At the DFT (PBEsol) level, InGaAlSb3 (indium gallium aluminum antimonide) [P1] (P1 order) shows an average volume per atom of 26.6 A^3/atom.
At the DFT (r2SCAN) level, HfZrTiN2 (hafnium zirconium titanium nitride) [Cm] shows a lattice parameter a of 10.10 Å, a unit-cell edge length b of 4.642 Å, a unit-cell parameter c of 6.183 Å, a ρ of 8.671 g/cc, an average nearest-neighbour interatomic distance of 2.114 Å and an angle between the a and c axes of the conventional cell of 114.0 °.
According to EAM (force field), half-Heusler TiNiPb [F-43m] has a G_VRH of 7.46 GPa, a Hill Young's modulus E_H of 21.74 GPa, a single-crystal elastic constant C11 of 116.8 GPa, a single-crystal elastic constant C12 of 70.07 GPa, a single-crystal elastic constant C44 of 2.59 GPa and a polycrystalline Poisson's ratio ν (Hill average) of 0.458.
At the r2SCAN+D3(BJ) level, C2Cl4N3P [Cmcm] (-0.75% biaxial strain in the (010) plane) shows an average volume per atom of 19.1 A^3/atom.
At the optPBE-vdW level, Ni2Co3In3 [P-62m] shows a near-Fermi-level density of states (DOS, window half-width ≈ 0.2 eV) of 1.074 states/eV per atom, a near-E_F spin polarization of -65.03 % and a highest spin moment of any atom of 1.286 Bohr magnetons.
At the BEEF-vdW level, Ti2S3 [R-3] (+1.5% uniaxial strain along [11-20]) shows a near-Fermi-level density of states (DOS, window half-width ≈ 0.2 eV) of 0.670 states/eV per atom.
At the DFT (r2SCAN) level, Mg4ZnS5 (magnesium zinc sulfide) [R-3m] (on the lattice of Mg4ZnSe5) shows an average nearest-neighbour interatomic distance of 2.712 Å and an average distance from the S site to its 6 nearest neighbors of 2.718 Å.
According to DFT (PBEsol), monoclinic WO3 [P21/c] (+1.5% biaxial strain in the (010) plane, other dimensions held) (remark: doubtful) has a harmonic mean of the directional hole effective masses of 1.637 m_0.
At the DFT (r2SCAN) level, Nb3Mn5Co3Al intermetallic [P3m1] shows a single-crystal elastic constant C33 of 388.7 GPa, a single-crystal elastic constant C44 of 79.00 GPa, a polycrystalline Poisson's ratio ν (Hill average) of 0.337, a longitudinal sound velocity v_l (polycrystalline) of 6.672 km s⁻¹, a S-wave velocity of the polycrystalline material of 3.309 km s⁻¹ and a Θ_D (elastic) of 477.6 K.
According to PET-OMat-S+D3(BJ) (machine-learned potential), gray As [R-3m] (-2.4% biaxial strain in the (0001) plane) (remark: doubtful: it relaxed to a cell whose proportions differ from the given one's by over 8%) has an E_strain of 9.084 meV per atom and an average in-plane stress (tensile positive) of -2.884 GPa.
According to PBEsol+DMFT, TiAu2In intermetallic [P4/mmm] has a long-time d-shell moment in the paramagnet (maximum over sites) of 0.545 Bohr magnetons, a largest instantaneous d-shell magnetic moment of 1.713 Bohr magnetons and a quasiparticle mass renormalisation of 1.507.
In experiments on SiO2 (amorphous), the electron mass is 0.5 m_e (film, tunnelling effective mass, thermally grown thin oxide, Fowler-Nordheim tunnelling). At the hybrid DFT (HSE06) level, beta-cristobalite silica [I-42d] (-2.4% biaxial strain in the (100) plane) shows an electron effective mass of 0.54 m_0.
According to vdW-DF-C09, K2BaIrO4 [I-4m2] has a magnetic moment of 0.00 Bohr magnetons per atom.
According to hybrid DFT (HSE06), Na2Li2TaO4 (sodium lithium tantalum oxide) [C2/m] (remark: doubtful: it includes the strain energy of another functional's geometry) has an E_form of -2.10 eV per atom.
According to DFT-LDA, Sc6SnGeS4 [C2/m] (+2% uniaxial strain along [010]) has a calculated E_g of 0.00 eV.
At the DFT (r2SCAN) level, Pt2NiCoAl6 intermetallic [P3m1] shows an average volume per atom of 14.8 A^3/atom.
At the DFT (PBEsol) level, Cr3Al2C2 (chromium aluminum carbide) [Cmmm] (on the lattice of Cr3Al2B2) shows a magnetic moment of 0.33 Bohr magnetons per atom.
At the hybrid DFT (HSE06) level, Mo2Co3Si Laves phase shows an average volume per atom of 11.7 A^3/atom.
According to DFT (r2SCAN), SnSb2O6 [C2/c] has an average volume per atom of 12.8 A^3/atom.
At the optB86b-vdW level, InSb [Pmna] (+3% uniaxial strain along [001]) shows a near-Fermi-level density of states (DOS, window half-width ≈ 0.4 eV) of 0.554 states/eV per atom.
According to hybrid DFT (HSE06), MgLaNi2Sb2 [P-3m1] (remark: doubtful: it includes the strain energy of another functional's geometry) has an E_form of -0.79 eV per atom.
According to hybrid DFT (HSE06), PbZn4S3Se2 [I4mm] has a calculated E_g of 0.00 eV.
According to DFT (r2SCAN), SbRuO3 [Pm-3m] (remark: doubtful) has a reflectance at 589 nm of 55.80 %, an index of refraction at 589 nm of 1.770 and an extinction coefficient at 589 nm of 2.889.
According to DFT (PBEsol), Be2SnPbAs4 (beryllium tin lead arsenide) [I-4] (at 4 GPa) has a calculated E_g of 0.00 eV.
At the SevenNet-l3i5 (machine-learned potential) level, LaTiAgN (lanthanum titanium silver nitride) [Cmcm] (remark: without LO-TO splitting) shows a highest optical phonon frequency at Γ of 542 cm⁻¹.
At the WC level, CrGaB2O6 [R-3] shows an E_form of -2.21 eV per atom.
According to vdW-DF-C09, Pb2MnNSb [P4/mmm] (on the lattice of Pb2CaNSb) has a near-Fermi-level density of states (DOS, window half-width ≈ 0.2 eV) of 0.431 states/eV per atom, a near-E_F spin polarization of -13.28 % and a highest spin moment of any atom of 4.446 Bohr magnetons.
At the DFT (PBEsol) level, Au5NiSb [P4/mmm] shows a near-Fermi-level density of states (DOS, window half-width ≈ 0.2 eV) of 0.533 states/eV per atom, a G_VRH of 27.20 GPa, a Hill Young's modulus E_H of 76.34 GPa, a single-crystal elastic constant C11 of 155.2 GPa, a single-crystal elastic constant C12 of 119.1 GPa and a single-crystal elastic constant C13 of 118.4 GPa.
At the DFT (r2SCAN) level, Ge2Si [I4/mmm] (started as I4/mmm) shows a lattice parameter a of 4.453 Å, a unit-cell parameter c of 5.818 Å, a ρ of 4.989 g/cc, an average nearest-neighbour interatomic distance of 2.660 Å and a d_min(Si–any atom) of 2.660 Å.
At the DFT (r2SCAN) level, MnIr4CuCd2 intermetallic [P4/mmm] (remark: doubtful) shows a magnetic moment of 0.15 Bohr magnetons per atom.
At the DFT (r2SCAN) level, KLiTlBi [R3m] (remark: without LO-TO splitting) shows a highest optical phonon frequency at Γ of 328 cm⁻¹.
According to DFT (PBEsol), Pb3In4O9 (lead indium oxide) [R32] has a harmonic mean of the directional hole effective masses of 1.608 m_0.